Within PET-OMat-S (machine-learned potential), orthorhombic MnCo$_4$Al$_2$Ga (space group Pmmm, no. 47) is found to have an E$_{form}$ of -0.4 eV/atom. Within rMS-RPBEl, trigonal RuCo$_3$Ni$_4$Ge$_4$ (space group P3m1, no. 156) (remark: doubtful: it includes the strain energy of another functional's geometry) is found to have an E$_{form}$ of -0.2 eV/atom.